Computed values

r2SCAN+D3(BJ) gives Zr3Se5Te (space group R3) (-1.5% biaxial strain in the (0001) plane) a mean atomic volume of 26 Å3/atom.

HSE06 predicts that Ge4SOTe2 (space group Fmm2) has a mass density of 4.497 g/cm³, a mean nearest-neighbour distance of 2.325 angstrom, an a-axis length of 8.066 angstrom, a lattice parameter b of 12.08 angstrom, a lattice parameter c of 9.003 angstrom and an avg. NN distance at the O site (6 neighbors) of 2.957 angstrom.

r2SCAN+rVV10 predicts that MnNiSeS (space group Pmm2) (-1% uniaxial strain along [010]) has a DOS within ~0.2 eV of EF of 0.467 states/eV per atom, a Fermi velocity averaged over the Fermi surface of 3.479 10⁵ m/s, a strain energy of 0.784 meV atom⁻¹ and a uniaxial stress (tension positive) of -1.418 GPa.

rMS-RPBEl gives yttrium diboride (YB2) (space group P6/mmm) (lattice fixed to that of NpB2) a theoretical band gap of 0.0 eV. As measured, unstrained YB2 (P6/mmm) has a band gap of 0 eV (metallic, no gap).

LDA predicts that Ta2TiWCo8 (space group P-4m2) has a DOS within ~0.4 eV of EF of 1.582 states/eV per atom, a degree of spin polarisation around EF of -8.73 % and a largest single-site spin moment (m_max) of 0.334 Bohr magnetons.

PBEsol gives TiW2Al2 (space group P4/mbm) (remark: without LO-TO splitting) a highest optical phonon frequency at Γ of 516 cm-1.

OFR2 gives NbTa2VC3 (space group R3m) (remark: doubtful: it includes the strain energy of another functional's geometry) an E_form of -0.6 eV per atom.

HSE06 predicts that calcium indium oxide (CaIn2O4) (space group Fd-3m) has an E_form of -2.1 eV per atom.